Computed values

| formula | space group | system | theory | remark | top zone-centre optical mode [1/cm] |
|---|---|---|---|---|---|
| BaCrF6 | No. 166 | +0.5% (0001) biaxial strain | MACE-MPA-0 (machine-learned potential) | without LO-TO splitting | 545 |
| CdMn2SnO6 | R3 | - | PET-OMat-S (machine-learned potential) | without LO-TO splitting | 566 |
| Ti3Cu4 | No. 139 | +1% (001) biaxial strain | PBEsol | without LO-TO splitting | 318 |
| RbK2LaBr6 | No. 146 | - | PBEsol | without LO-TO splitting | 161 |